First-principles data

Task: estimate the DLPNO-CCSD(T)/CBS//B3LYP-D4 plus ωB97M-V/SMD solvation result for Si(CH$_{3}$)$_{3}$(NHSiH$_{3}$) + H$_{2}$O → Si(OH)(CH$_{3}$)$_{3}$ + SiH$_{3}$(NH$_{2}$) (in water) (undissociated solutes at 1 mol L⁻¹ in pure water, no explicit solvent molecules) (remark: checked against only a few measurements).
Answer: free energy of reaction ΔG$_{r}$ (T = 25 °C) -37.3 kJ/mol

Q: What does ωB97X-D3(BJ) give for the HfCl$_{4}$···Si(NH$_{2}$)(OSiH$_{3}$)$_{3}$ reactant complex leading to Hf(NHSi(OSiH$_{3}$)$_{3}$)Cl$_{3}$ and HCl in the gas phase (singlet; second reactant: a molecular model of an amino group on oxide; surface modeled: silicon oxynitride)?
A: The Hf-Cl bond length (bond that breaks during the reaction) is 2.42 Å, the Mayer bond order of the Hf–Cl bond broken in the reaction is 0.94, the H-N bond length (bond that breaks during the reaction) is 1.01 Å, the Mayer bond order of the H–N bond broken in the reaction is 0.90, the Hf–N separation for the bond created by the reaction is 2.37 Å and the Hf-N Mayer bond order (bond formed by the reaction) is 0.45.

Q: What does r2SCAN give for an iron-on-hafnium substitution in monoclinic hafnium(IV) oxide (lowest-energy configuration for each charge state) (remark: the spin is unsure; the supercell may bias an open shell's anisotropy; not checked against measurements)?
A: The formation energy sensitivity to equibiaxial tensile strain in the (001) plane for the defect with charge 0, ∂E$_{form}$/∂ε is 110 meV/% and the strain derivative of the defect formation energy under uniaxial tension along [100], charge state 0 is 23 meV/%.

Task: estimate the HSE06 result for interstitial O in amorphous In-Ga-Zn oxide (In:Ga:Zn = 2:1:2) (at a site where it rests at charge 0 as a peroxide ion, with O bonded to Zn at 2.10 Å, In at 2.20 Å, In at 2.21 Å, and O bonded to In at 2.28 Å, In at 2.41 Å, In at 2.51 Å) (remark: a learned potential made the glass; not checked against measurements, and a related check on crystals missed; a single hole may be bound too weakly; one site in one model).
Answer: U_eff -1.20 eV

Q: What does scalar-relativistic PBE0 give for the Sn + La system (two neutral atoms in free space) (lowest-energy state found, classical scattering from the repulsive branch, as a function of c.m. collision energy) (remark: not checked against measurements)?
A: The elastic momentum-transfer cross section Q$_{m}$ at 100 eV is 6.06 Å², the elastic momentum-transfer cross section Q$_{m}$ at 300 eV is 3.77 Å², the elastic momentum-transfer cross section Q$_{m}$ at 1000 eV is 2.11 Å² and the elastic momentum-transfer cross section Q$_{m}$ at 3000 eV is 1.13 Å².

Task: estimate the r2SCAN result for an interstitial lanthanum atom in CuAu-type InGaAs$_{2}$ (chemically ordered alloy, most stable configuration on the diffusion path) (remark: a rival form or path lies close; not checked against measurements).
Answer: relaxation volume ΔV$_{rel}$ of the +3 charge state, Fermi energy at the valence band edge 47.1 Å³ and relaxation volume in charge state +3 with the Fermi level at the conduction band minimum 93.3 Å³

Q: What does PBEsol on HSE06 geometries give for interstitial Fe in 4H-SiC [P63mc] (4H polytype, charge +1, spin 3/2, about C3v symmetry, nucleus: C with 4 Si at 1.88 to 1.89 Å, 4.99 Å from the atom with the most spin, mean of 3 alike)?
A: The isotropic ¹³C hyperfine coupling constant is 1.38 MHz, the ¹³C anisotropic hyperfine parameter b (A∥ = a + 2b) is 0.35 MHz and the N↑ − N↓ in the atom's Voronoi cell is 0.007 electrons.

Task: estimate the r2SCAN-D4/SMD//B3LYP-D4 result for the aqueous cleavage of the Ge-H bond of GeH(SiH3)F-H (a cluster model of SiGe) by HF (3 further explicit waters, etchant at 1 mol/L, associative path) (remark: this method missed its lab check).
Answer: G(reactant complex) − G(separated reactants) at 25 °C 22.1 kJ/mol, Gibbs free energy change for forming the intermediate adduct from the separated reactants at 25 °C 33.6 kJ/mol, Gibbs energy ΔG of the second TS (germanium–hydrogen bond cleavage and 2 hydrogen transfers) relative to the separate reactants at 25 °C 102.8 kJ/mol and relative Gibbs energy of the post-reaction complex (25 °C, separated reactants as zero) -3.6 kJ/mol

Q: What does r2SCAN give for N on O's site in amorphous In-Ga-Zn oxide (In:Ga:Zn = 3:2:1) (charge +1, as N bonded to an O, with O bonded to Ga at 1.90 Å, Ga at 1.98 Å, In at 2.64 Å, and N bonded to Ga at 1.95 Å, Ga at 2.09 Å, In at 2.23 Å) (remark: a learned potential made the glass)?
A: The oxygen–nitrogen bond length is 1.556 Å, the highest harmonic frequency from a partial Hessian of the defect atoms only is 731 1/cm, the net charge on that O (Bader partitioning) is -0.92 e and the net charge on that N (Bader partitioning) is -0.90 e.

Task: estimate the rev-vdW-DF2 result for vinyltrimethylsilane adsorbed on bare Cu(111) (coverage 1.14 per nm², intact) (remark: the same calculation in r2SCAN+rVV10 missed its lab check).
Answer: adsorbate binding energy E$_{b}$ (more negative = stronger binding) -0.59 eV

Q: What does LAK on r2SCAN geometries give for a Ga atom (neighbours O at 1.88, 1.91, 1.95, 1.99 and 2.17 Å; nearest metal Zn at 3.07 Å; 4.42 Å from the defect) at an O vacancy (charge +1; the missing O was bonded to 3 In and 1 Ga; nearest metals In at 2.1 Å, In at 2.2 Å, In at 2.3 Å, Ga at 2.3 Å and Ga at 3.3 Å) in amorphous InGaZnO$_{4}$ (remark: not checked against measurements; a learned potential made the glass; it may ionize in a larger cell; the isotropic part lacks core polarization; this form is never the stable one in HSE06)?
A: The ⁶⁹Ga isotropic HFC constant is 88.0 MHz, the ⁶⁹Ga principal HFCC (smallest in magnitude) is 85.0 MHz, the gallium-69 principal hyperfine parameter A of intermediate magnitude is 86.0 MHz and the principal ⁶⁹Ga hyperfine coupling constant of largest magnitude is 94.0 MHz.

Task: estimate the PBEsol result for rock-salt SrO (stress-free, space group Fm-3m) (remark: not checked against measurements).
Answer: lowest zone-centre optical mode frequency (16-atom cell, LO–TO splitting neglected) 105 1/cm and highest optical phonon frequency at q = 0 (16-atom cell, no non-analytical correction) 424 1/cm

Task: estimate the PBEsol (partly with r2SCAN force constants) + T-matrix and Boltzmann transport result for a lithium-on-zinc substitution in zinc monoxide (ZnO) (defects of charge -1 at 1×10²⁰ cm⁻³, no scattering by free electrons or holes, mean over crystal directions) (remark: the same calculation in r2SCAN missed its lab check on dopants that give free carriers; the defect's scattering is probably a little low).
Answer: LTC at 300 K with the defect modelled solely by changes in interatomic force constants 41.4 W/(m K)

Task: estimate the optB88-vdW//rev-vdW-DF2 result for the dissociation of adsorbed MoI$_{2}$ into adsorbed MoI and I on Mo(321) (remark: the same calculation in rev-vdW-DF2 missed its lab check; DFT didn't follow the whole path).
Answer: energy barrier for the surface reaction from the adsorbed initial state 0.21 eV

Task: estimate the ωB97M-V//ωB97X-D3(BJ) result for formation of the SiCl$_{3}$⁻ product ion from gas-phase SiCl$_{3}$(NH$_{2}$)⁻ by NH$_{2}$ loss (remark: not checked against measurements).
Answer: energy of dissociation at 0 K 2.02 eV

Q: What does r2SCAN with HSE06 band edges give for a nitrogen-on-oxygen substitution in α-quartz silicon(IV) oxide [P3$_{2}$21, #154] (chemical potentials referenced to the elemental phases) (remark: not checked against measurements)?
A: The defect formation energy E^f for a mid-gap Fermi level is 5.17 eV and the preferred defect charge q with the electron chemical potential at mid-gap is -1 e.

Task: estimate the HSE06 result for N-vacancy defect near the interface between Si$_{3}$N$_{4}$ and Si(111) (at a depth of 1.2 Å in amorphous Si$_{3}$N$_{4}$ from interface 2, 3-fold coordinated by Si) (remark: one site in one model; shallow levels aren't counted).
Answer: stable defect charge at E$_{F}$ − E$_{V}$ = 0, with E$_{V}$ that of Si 1 e and thermodynamically stable charge state for E$_{F}$ at the Si CBM -1 e

Task: estimate the HSE06-D3(BJ)//r2SCAN+rVV10 result for the reaction Al* + 3 F* + PMe3(g) → Al vacancy + AlF3(PMe3)(g) at a top Al atom (originally bonded to 5 F) on α-AlF$_{3}$(01$\bar{1}$2) at its fivefold-coordinated site (in-plane supercell area: 1.92 nm2) (remark: not checked against measurements).
Answer: energy of the overall reaction per atom removed 3.56 eV

Task: estimate the a collision-limit estimate on ωB97M-V//PBE0-D3(BJ) result for the gas-phase reaction HfF3Cl → HfF2Cl + F (remark: not checked against measurements).
Answer: log₁₀ of the upper-bound high-pressure-limit rate coefficient in s⁻¹ at 200 °C -55.7, log₁₀ of the upper-bound high-pressure-limit rate coefficient in s⁻¹ at 300 °C -43.0 and log₁₀ of the upper-bound high-pressure-limit rate coefficient in s⁻¹ at 400 °C -34.0

Q: What does HSE06 on r2SCAN+rVV10 geometries give for BaSnO$_{3}$ with the perovskite structure ((110) film at -2% biaxial strain, space group Cmmm) (remark: not checked against measurements; functionals give different space groups)?
A: The theoretical bandgap energy is 2.97 eV.

Q: What does transition-state theory on r2SCAN+rVV10 give for the reaction BuSH → SBu* + H* (by S-H scission; BuSH = butanethiol) on amorphous WO$_{3}$ surface bearing 4.1 OH groups per square nanometer, a model of the native oxide on W metal (lateral cell area 1.46 nm², under 10 Pa of gas) (remark: this method missed its lab check on sticking probabilities; one patch of a glass that a learned potential made; with estimated vibrations)?
A: The log10 of the prefactor of the reaction from the adsorbed state in s⁻¹ at 250 °C is 12.9 and the log10[k(250 °C)/s⁻¹] for the adsorbed precursor state reacting is 1.7.

Task: estimate the r2SCAN with semicore states result for an O atom (bonded to 2 In, 1 Ga and 1 Zn at 1.85 to 2.34 Å) in amorphous In-Ga-Zn-O (In:Ga:Zn = 3:1:2) (quenched, defect-free, sample ID 6) (remark: such values missed their lab check; a learned potential made the glass).
Answer: C_Q (e²qQ/h) of ¹⁷O -2.21 MHz

Task: estimate the r2SCAN-D4/SMD//B3LYP-D4 result for In–Sb bond cleavage in In(OH)$_{2}$(H$_{2}$O)-SbH$_{2}$ (a cluster model of InSb) by HBr in aqueous solution (adduct-free direct pathway, 1 M etchant as a preformed complex, 3 added explicit waters) (remark: this method missed its lab check; a lower path may exist; the metal has fewer neighbors than in many solids, so may react far more easily than its film; the metal may hold too few waters; ωB97M-V's barriers on metals are below measured ones).
Answer: Gibbs energy of activation at 25 °C taken as the largest increase from the reactants or any preceding minimum on or off the reaction path 131.6 kJ/mol and log10 of the pseudo-first-order Eyring rate constant per bond in s⁻¹ at 25 °C and 1 mol/L preassociated etchant -10.3

Q: What does LDA on r2SCAN+rVV10 geometries give for an m-Hf$_{0.5}$Zr$_{0.5}$O$_{2}$ ($\bar{1}$01) slab in vacuum (P21/c, 4 cation layers) (alternately stacked hafnium and zirconium planes, uncoated) (remark: not checked against measurements; the film left that phase as it relaxed, and what it became depends on the search)?
A: The surface excess energy per unit area relative to the parent crystal, averaged over both sides is 1.471 J/m², the relative energy ΔE referenced to monoclinic P21/c bulk is 804.4 meV per cation and the absolute difference in E$_{vac}$ between the top and bottom surfaces is 0.00 eV.

Q: What does r2SCAN+rVV10 give for the etch step (*Si)(*SiH)2SiH + H2O(g) → (*Si)(*SiH)2Si(OH) + H2(g) (H2O replacing H) on H-covered Si(110) with one adatom bound to each topmost Si (lateral cell size: 1.25 nm²) (remark: not checked against measurements)?
A: The energy change on adsorption of the intact reactant (negative if bound) is -0.14 eV, the reaction energy from separated reactants to separated products is -0.62 eV, the reaction energy before product desorption (relative to isolated reactants) is -0.66 eV and the E$_{des}$ of the gaseous product is 0.04 eV.

Task: estimate the LDA result for the α-PbO$_{2}$ phase of TiO$_{2}$ with 3 tin in place of titanium per 8 formula units (single quasirandom atomic arrangement, relaxed to σ$_{ij}$ = 0) (remark: the same calculation in r2SCAN+rVV10 missed its lab check; these methods wrongly put other TiO2 phases below rutile; the α-PbO2-type cell's phonons weren't tested).
Answer: total energy with respect to the rutile phase -31.3 meV per formula unit

Q: What does binary-encounter-Bethe (BEB) theory on Hartree-Fock orbitals with an ωB97M-V threshold give for gaseous RhF5 (name: rhodium pentafluoride) (remark: not checked against measurements; its ionization threshold is unsure; Hartree-Fock's electronic state may differ from DFT's)?
A: The electron-impact ionization rate constant (Maxwellian EEDF, T$_{e}$ = 2 eV) is 8.8e-18 m³/s, the electron-impact ionization rate constant (Maxwellian EEDF, T$_{e}$ = 3 eV) is 1.8e-16 m³/s, the electron-impact ionization rate constant (Maxwellian EEDF, T$_{e}$ = 5 eV) is 2.6e-15 m³/s and the electron-impact ionization rate constant (Maxwellian EEDF, T$_{e}$ = 10 eV) is 2.6e-14 m³/s.

Task: estimate the ωB97M(2)//PBE0-D3(BJ) result for the gas-phase reaction ZrBr(OMe)3 → Zr(OMe)3 + Br (remark: not checked against measurements).
Answer: bond-breaking enthalpy at 298 K 437.4 kJ/mol

Q: What does scalar-relativistic PBE0 give for the Cr + W system (two neutral atoms in free space) (ΔE = E$_{pair}$ − ΣE_atom, lowest electronic state identified) (remark: not checked against measurements)?
A: The interatomic potential energy U(r) at r = 0.3 Å is 9822.1 eV, the interatomic potential energy U(r) at r = 0.35 Å is 6536.8 eV, the interatomic potential energy U(r) at r = 0.4 Å is 4439.7 eV, the interatomic potential energy U(r) at r = 0.45 Å is 3088.6 eV, the interatomic potential energy U(r) at r = 0.5 Å is 2207.1 eV and the interatomic potential energy U(r) at r = 0.6 Å is 1193.9 eV.

Q: What does r2SCAN+rVV10 give for Ga$_{0.75}$Sc$_{0.25}$N (wurtzite), Gd content 12.5% of cation sites (0 GPa, one Ga$_{30}$Sc$_{12}$Gd$_{6}$N$_{48}$ quasirandom supercell, spatially uniform +P to −P switching through P6_3/mmc) (remark: not checked against measurements)?
A: The ferroelectric switching energy barrier is 200.7 meV per formula unit and the ΔE between final and initial polarization states, E$_{final}$ − E$_{initial}$, with dopants kept on their original sites is 3.8 meV per formula unit.

Task: estimate the r2SCAN result for N on O's site in amorphous In-Ga-Zn oxide (In:Ga:Zn = 1:4:1) (charge 0, with N bonded to Ga at 1.89 Å, Ga at 1.89 Å, Zn at 2.00 Å) (remark: a learned potential made the glass).
Answer: net charge on that N (Bader partitioning) -1.18 e

Q: What does HSE06 (partly with r2SCAN force constants) + T-matrix and Boltzmann transport give for Fe on In's site in bixbyite In2O3 [Ia-3] (S6-symmetric In site, charge +2, 3 unpaired electrons, no free-carrier scattering, 1e20 defects/cm³) (remark: the same calculation in r2SCAN missed its lab check on dopants that give free carriers; the defect's scattering is probably a little low; leaves out scattering by the defect's spin or reorientation; the change in the bonds probably reaches beyond the atoms calculated)?
A: The mean phonon relaxation rate due to defect scattering at 0.5 THz is 0.041 ns⁻¹, the mean phonon relaxation rate due to defect scattering at 1 THz is 0.57 ns⁻¹, the mean phonon relaxation rate due to defect scattering at 1.5 THz is 2.5 ns⁻¹, the mean phonon relaxation rate due to defect scattering at 2 THz is 7.1 ns⁻¹, the mean phonon relaxation rate due to defect scattering at 3 THz is 49 ns⁻¹ and the mean phonon relaxation rate due to defect scattering at 4 THz is 91 ns⁻¹.